DFT results

RPBE on r2SCAN geometries predicts that interstitial Mo diffusion in CoSi$_2$ (cobalt disilicide) (space group Fm$\bar{3}$m) (remark: not checked against measurements) has a migration barrier in all three dimensions of 2.69 eV and a highest saddle-point energy along the Mo diffusion path relative to bulk Mo of 2.92 eV.